Pt2PdNi6 in P4_2/mnm by PBEsol+DMFT => largest screened d-shell local moment in the paramagnetic phase 0.385 Bohr magnetons, largest instantaneous d-shell magnetic moment 1.058 Bohr magnetons
Sc2AlN3 in P2_1/m by DFT-HSE06 => computed minimum direct band gap 1.502 eV
delafossite silver indium oxide, Zr_{In} defect, 1 out of 7 by r2SCAN+SOC => substitutional energy -4.30 eV
Hg2OS in I-42d by DFT-r2SCAN => computed VBM–CBM gap 0.00 eV
Ti2FeCoSb2 (110) surface in I-42d, 6.2 Å slab by DFT-PBEsol => work function φ 4.22 eV
Al2S2Se in C2/m, sheet, 1 layer by rVV10 => cleaving energy 0.37 J/m²
lanthanum tantalate (101) surface in I4_1/a, 4.9 Å slab by DFT-PBEsol => surface energy per unit area 0.90 J/m²
cristobalite-type germanium oxide (100) surface in P4_12_12, 5.0 Å slab by PBEsol+D3(BJ) => electron affinity (EA) 4.43 eV
TiFe2Si in Fm-3m, (110) surface, 9.9 Å film by DFT-r2SCAN => surface energy per unit area 3.03 J/m²
B1 hafnium mononitride, Rh_{Hf} defect, 1 out of 16 by LDA+U => density of electronic states g(E) within roughly 0.4 eV on either side of the Fermi level 0.405 states/eV per atom, total spin moment ms of the cell 0.075 Bohr magnetons, largest on-site spin moment 0.050 Bohr magnetons
La5Pd2Ga in Fmmm, neutral Ga vacancy, 32-atom cell by DFT-r2SCAN => average outward displacement of the defect's nearest neighbors 0.097 Å, largest host-atom relaxation distance 0.317 Å
wurtzite copper(I) hydride (11-20) surface, 5.7 Å slab by rSCAN (remark: doubtful: it includes the strain energy of another functional's geometry) => surface energy per unit area 0.48 J/m²
PtCu2Al in I-4m2 by r2SCAN+SOC => density of electronic states g(E) within roughly 0.2 eV on either side of the Fermi level 0.321 states/eV per atom, avg. Fermi velocity vF 8.005 10⁵ m/s
CsTlCu2Cl4 (010) surface in I222, 7.9 Å slab by DFT-r2SCAN => surface energy per unit area 0.11 J/m²
MgCd2S3 (010) surface in Cmc2_1, 3.5 Å slab by r2SCAN+rVV10+SOC (remark: doubtful: it includes the strain energy of another functional's geometry) => surface energy per unit area 0.48 J/m²
Y2Cu2Ga (010) surface in C2/c, 10.8 Å slab by DFT-r2SCAN => surface energy per unit area 1.35 J/m²
monocalcium aluminate in P2_1/m, H_{O} defect (site 3 of 4), 12.5% H doping by vdW-DF-cx => total spin moment ms of the cell 1 Bohr magnetons, largest on-site spin moment 0.354 Bohr magnetons
Ba8Ca (100) surface in I4/mmm, 12.8 Å slab by r2SCAN+SOC (remark: doubtful: it includes the strain energy of another functional's geometry) => surface energy per unit area 0.40 J/m²
ordered W0.5Mo0.5S0.5Se1.5 in P2/m, 2D form, 1 ML by HSE06+D3 => mean nearest-neighbor separation 2.451 Å, geometric thickness (center to center of the outermost atoms) 3.366 Å, a-axis length 3.235 Å, cell length b 5.600 Å
SnPS3 in P21/c by DFT-r2SCAN => a-axis length 6.572 Å, cell length b 7.650 Å, lattice constant c 11.52 Å
MoWVReTe8 in Cm by r2SCAN+rVV10 => mean separation ⟨d⟩ between molybdenum and its 6 closest neighbors 2.723 Å, mean separation ⟨d⟩ between tungsten and its 6 closest neighbors 2.724 Å
TaMo in P4mm, (110) surface, 4.5 Å film by DFT-HSE06 (remark: doubtful: it includes the strain energy of another functional's geometry) => surface energy per unit area 3.05 J/m²
SrAgP in P6_3/mmc, As_{P} defect, 1 out of 8 by DFT-HSE06 => computed max. energy gap near EF 0.833 eV, computed ε(lowest unoccupied) − ε(highest occupied) 0.833 eV
CdZn2S3 in P31m, As substituting for S (next to 2 Cd and 2 Zn), 1 in 18 by DFT-HSE06 => computed max. energy gap near EF 1.470 eV, total spin moment ms of the cell 1 Bohr magnetons, largest on-site spin moment 0.314 Bohr magnetons
Sr2FeMoO6 in I4/m, (100) surface, 8.3 Å film by DFT-PBEsol => net magnetization 0.40 Bohr magnetons per atom
Ni2AgIn (10-10) surface in P-3m1, 5.8 Å slab by r2SCAN+rVV10 => computed VBM–CBM gap 0.00 eV
Ta6Mo2W3Co in Immm by EAM (force field) => isotropic shear modulus μ (Hill approximation) 82.39 GPa, VRH Young's modulus 218.3 GPa, maximum zone-centre vibrational frequency of the computational cell 218.4 cm^-1, mixing enthalpy with respect to Immm Ta6Mo5Co and Immm Ta6W5Co 4.409 meV per atom, Poisson's ratio (Hill) 0.325, vL (polycrystal) 4.481 km s⁻¹
ZnSn4 in C2/c, neutral Ar interstitial, 30-atom cell by optPBE-vdW (remark: doubtful: the cells may differ in a second way, such as a distortion that only some of them made, so their differences needn't come from the stated change) => density of electronic states g(E) within roughly 0.4 eV on either side of the Fermi level 0.454 states/eV per atom
InTe, neutral Te vacancy in a sheet, 36-atom cell by DFT (LDA) => electron affinity (EA) 4.85 eV
H4CuBO4Cl in P4/n, neutral B vacancy, 44-atom cell by DFT-r2SCAN => average outward displacement of the defect's nearest neighbors 0.114 Å, largest host-atom relaxation distance 1.246 Å
Ru5Co3 in P3m1, (11-20) surface, 4.0 Å film by DFT-PBEsol => surface energy per unit area 3.28 J/m²
ordered ZnS0.5Se0.375Te0.125 in P3m1, neutral V_{Se} defect (site 2 of 3), 48-site supercell by DD-PBE0+SOC => computed max. energy gap near EF 0.964 eV, computed ε(lowest unoccupied) − ε(highest occupied) 0.964 eV